DFT results

We ran DFT-LDA on Pb1 Se2 Te2 Zn3 (space group Cm) (remark: doubtful) and found that its reciprocal of the direction-averaged inverse hole effective mass is 0.416 mₑ.

We ran AM05 on Ca3 S2 Se1 (space group P-3m1) and found that its reciprocal of the direction-averaged inverse hole effective mass is 0.478 mₑ.

When SnZr2S2Se4 (space group C2) is calculated with mTASK, the reciprocal of the direction-averaged inverse hole effective mass is 0.757 mₑ.

When Ag1 S2 Sc1 (space group P3m1) is calculated with DFT-LDA, the reciprocal of the direction-averaged inverse hole effective mass is 0.417 mₑ.

We ran GGA-PBEsol on Al1 Ga1 S2 Se1 Te1 Zn1 (space group P1) (remark: doubtful) and found that its reciprocal of the direction-averaged inverse hole effective mass is 0.355 mₑ.

We ran SCAN on Al3 B1 Sb4 (space group P-4m2) and found that its reciprocal of the direction-averaged inverse hole effective mass is 0.165 mₑ.

When KLaSnF6 (space group P3) is calculated with r2SCAN meta-GGA, the reciprocal of the direction-averaged inverse hole effective mass is 2.565 mₑ, the arithmetic mean of the Voigt and Reuss shear moduli is 20.90 GPa, the isotropic Young's modulus in the Voigt–Reuss–Hill (VRH) scheme is 55.07 GPa, the C11 is 70.00 GPa and the C12 is 38.95 GPa.

When Ca4H5F3 (space group P-43m) is calculated with mBEEF, the reciprocal of the direction-averaged inverse hole effective mass is 1.777 mₑ and the enthalpy of mixing ΔH_mix from the Fm-3m end members CaF2 and CaH2 is 5.063 meV per atom.

We ran GGA-PBEsol on Al1 Nb1 O4 (space group Cmmm) and found that its reciprocal of the direction-averaged inverse hole effective mass is 1.650 mₑ, its arithmetic mean of the Voigt and Reuss shear moduli is 118.7 GPa, its isotropic Young's modulus in the Voigt–Reuss–Hill (VRH) scheme is 301.9 GPa, its Poisson's ratio νH in the Hill approximation is 0.272 and its longitudinal wave speed cL in a polycrystal is 8.762 km/s.

We ran PBEsol+D3(BJ) on Al1 H5 Li2 (space group P4/mmm) and found that its reciprocal of the direction-averaged inverse hole effective mass is 0.650 mₑ.

When ordered Sn0.5Ge0.5S (space group Pm) is calculated with rVV10 (remark: doubtful: the gap is so narrow that the bands may be inverted), the reciprocal of the direction-averaged inverse hole effective mass is 0.310 mₑ.

When F7 K1 Lu1 Y1 (space group Amm2) is calculated with r2SCAN+D3(BJ) (remark: doubtful), the reciprocal of the direction-averaged inverse hole effective mass is 6.014 mₑ.

We ran r2SCAN meta-GGA on Ge2 S1 Se2 Sn2 Te1 (space group Cm) (remark: doubtful: the gap is so narrow that the bands may be inverted) and found that its reciprocal of the direction-averaged inverse hole effective mass is 0.164 mₑ.

When Cu2 Se1 Si1 Te2 (space group Cmc21) is calculated with BEEF-vdW, the reciprocal of the direction-averaged inverse hole effective mass is 0.521 mₑ.

We ran rVV10 on Br1 Cl4 Hf2 I3 (space group P1) (remark: doubtful) and found that its reciprocal of the direction-averaged inverse hole effective mass is 1.623 mₑ.

When Cd3 S1 Te3 Zn1 (space group R3m) is calculated with AM05+U, the reciprocal of the direction-averaged inverse hole effective mass is 0.148 mₑ.

We ran DFT-LDA on B5 P4 Sb1 (space group Imm2) (remark: doubtful) and found that its reciprocal of the direction-averaged inverse hole effective mass is 0.351 mₑ.

We ran MS-PBEl on Cd2 Hg1 Mg1 S4 (space group Pm) and found that its reciprocal of the direction-averaged inverse hole effective mass is 0.439 mₑ.

When K1 Li1 S1 (space group P-6m2) is calculated with r2SCAN meta-GGA (remark: doubtful), the reciprocal of the direction-averaged inverse hole effective mass is 1.213 mₑ.

When Mg4 S1 Se1 Te2 (space group Amm2) is calculated with DFT-LDA (remark: doubtful), the reciprocal of the direction-averaged inverse hole effective mass is 0.481 mₑ.

When Br1 Cl3 Se4 V4 (space group Cm) is calculated with rVV10 (remark: doubtful), the reciprocal of the direction-averaged inverse hole effective mass is 2.825 mₑ.

We ran GGA-PBEsol on As1 Bi2 Cs4 P1 Sr4 (space group I4mm) and found that its reciprocal of the direction-averaged inverse hole effective mass is 0.769 mₑ, its arithmetic mean of the Voigt and Reuss shear moduli is 7.76 GPa, its isotropic Young's modulus in the Voigt–Reuss–Hill (VRH) scheme is 20.13 GPa, its highest Gamma-point phonon wavenumber of the calculated cell is 186.0 cm^-1, its enthalpy of mixing ΔH_mix from the P4mm end members Cs2Sr2AsBi and Cs2Sr2PBi is -0.155 meV per atom and its Poisson's ratio νH in the Hill approximation is 0.297.

When BaMgPtO3 (space group C2/m) is calculated with GGA-PBEsol (remark: doubtful), the reciprocal of the direction-averaged inverse hole effective mass is 2.998 mₑ.

When Cl3 P1 Zn3 (space group Pm) is calculated with r2SCAN+SOC, the reciprocal of the direction-averaged inverse hole effective mass is 0.422 mₑ.